DFT-PBEsol run on cubic perovskite CaNiH₃ finished: electrical resistivity of a square nanowire 8 nm wide at room temperature = 5.7 μΩ-cm
hybrid DFT (HSE06) run on orthorhombic Be₆PdPtTe₈ [Pmm2] finished: calculated E_gap = 0.72 eV
DFT (r2SCAN) run on (0 1 0)-oriented monoclinic NaPrFeAlO₆ surface [P2₁/m] finished: surface energy σ = 1.87 J/m^2
hybrid DFT (HSE06) run on orthorhombic YBeVO₄ [Pnma] finished: calculated E_gap = 3.00 eV
DFT-PBEsol run on rhombohedral Sc₃B₃N [R-3m] finished: net magnetic moment μ = 0.00 Bohr magnetons per atom
DFT (r2SCAN) run on orthorhombic PtCdAs₂P₄ [Pnnn] finished: calculated E_gap = 0.00 eV
DFT (r2SCAN) run on tetragonal ZrNb₁₃N [P4/mmm] finished: formation enthalpy = -0.24 eV atom⁻¹
strained cells' levels (r2SCAN, without spin-orbit coupling) run on trigonal CaZnSbBr [P-3m1], temperature: 900, bands: hse06, carriers: electrons, doping: 19 finished: CBM deformation potential E_def = 6.7 eV
DFT (r2SCAN) run on monoclinic BaB₂C₁₆ [C2/m] finished: net magnetic moment μ = 0.00 Bohr magnetons per atom
DFT (r2SCAN) run on AcCoC2 [P41] finished: mass density = 8.86 g/cm³, signed distance to the hull of all other phases (positive above) = 19 meV atom⁻¹, cohesive energy of the solid = 6.05 eV atom⁻¹
Meep, on r2SCAN with the gap of HSE06 run on rhombohedral NaLiYScSeS₃ [R3m] finished: wire-grid polarization extinction ratio (PER) at 193 nm = 57.2 dB, optical transmittance of the wire grid at a wavelength of 193 nm = 28 %
DFT (r2SCAN) run on orthorhombic Ta₃Re [Immm] finished: volume per atom = 17.0 Å^3/atom
r2SCAN with the gap of HSE06, with independent particles run on triclinic SrCa₆Pd₃O₁₂ [P1] finished: k (film, λ = 193 nm) = 1.15, refractive index n of the film at 193 nm = 2.28
DFT (r2SCAN) run on tetragonal Y₅Ru₂Bi [I4/mcm] finished: mean interband contribution to Im ε between 800 and 2500 nm = 34.4, volume-normalized absorption cross-section of a small spherical particle in water, averaged over λ = 700–1350 nm = 5.5 μm² per μm³, volume-normalized absorption cross-section of a small spherical particle in water, averaged over λ = 400–700 nm = 15.2 μm² per μm³
DFT (r2SCAN) run on MgRu2Zn [I4/mmm] finished: volume per atom = 14.7 Å^3/atom
DFT (r2SCAN) run on (01-15)-oriented rhombohedral Sc₂B₂Se surface [R-3m] finished: WF = 3.74 eV
hybrid DFT (HSE06) run on rhombohedral CaScAsSe [R3m] finished: calculated direct gap Eg^dir = 2.05 eV
r2SCAN+rVV10 run on tetragonal NiPd₃Cu₃H₃ [I4mm] finished: volume per atom = 9.6 Å^3/atom
DFT (r2SCAN) run on Cd3InGaAs2Se2S [Cm] finished: net magnetic moment μ = 0.00 Bohr magnetons per atom
r2SCAN+rVV10 run on tetragonal Li₂HgSiSe₄ [I-42m] finished: mass density = 4.90 g/cm³, signed distance to the hull of all other phases (positive above) = 13 meV atom⁻¹, cohesive energy of the solid = 3.26 eV atom⁻¹
anisotropic Eliashberg theory in r2SCAN run on cubic Rh₂Ge [Fm-3m] finished: anisotropic Migdal–Eliashberg critical temperature Tc calculated with r²SCAN = 0.1 K
r2SCAN+U, with HSE06's ε∞ run on Y2AlMoO6 [P21/c] finished: frequency of the highest optical mode at the Γ point (LO–TO splitting included) = 722 cm⁻¹
DFT-PBEsol run on tetragonal Ti₄Pt₃ [I4/mmm] finished: net magnetic moment μ = 0.00 Bohr magnetons per atom
r2SCAN+U with independent particles and HSE06's gap run on tetragonal CoFe₃Rh₈O₁₆ [P-4m2], gap: HSE06, wavelength: 496, thickness: 200 finished: spread in the absorption edge across light polarizations = 0.05 eV, linear absorption coefficient at a wavelength of 496 nm = 10.33 per μm, maximum theoretical power conversion efficiency (PCE) of a solar absorber layer 200 nm thick = 18.9 %, IPA optical dielectric constant = 6.93
r2SCANh run on orthorhombic CdZnSiSe₄ [P222] finished: formation enthalpy = -0.68 eV atom⁻¹
DFT (r2SCAN) run on coesite (SiO₂) [C2/c] finished: mass density = 2.90 g/cm³, signed distance to the hull of all other phases (positive above) = 14 meV atom⁻¹, cohesive energy of the solid = 6.46 eV atom⁻¹; vs experiment: density 2270 kg/m³, or 2.27 g/cm³ (α tridymite), cohesive energy 6.3685 eV per atom (coesite, 0 K)
GW (G₀W₀@r2SCAN) run on AlC2P [I-42d], start: r²SCAN finished: calculated E_gap = 2.43 eV
DFT (r2SCAN) run on orthorhombic Cs₇Rb₂AuO [Cmcm] finished: formation enthalpy = -0.35 eV atom⁻¹
r2SCANh run on Na2W2O7 [C2] finished: net magnetic moment μ = 0.00 Bohr magnetons per atom
full matrix elements in PBEsol, on HSE06's bands run on B3 BeTe, carriers: electrons finished: mobility of electrons from a full-matrix-element calculation = 430 cm2/V·s
DFT (r2SCAN) run on (0 1 1)-oriented orthorhombic AgSn₃ surface [Pmmm] finished: WF = 4.29 eV
DFT (r2SCAN) run on Pd2Ga2O7 [P2/m], (001) surface (remark: may be polar) finished: surface energy σ = 1.00 J/m^2